First-principles data

Compound; Space group; Case; Theory; Remark; CBM effective mass [m_e]
ISSb; Pnma, #62; +0.75% uniaxial strain along [001]; PBE+D3(BJ); -; 0.33
lithium niobate-type MgO3Ti; -; -; PBE+U; doubtful; 1.92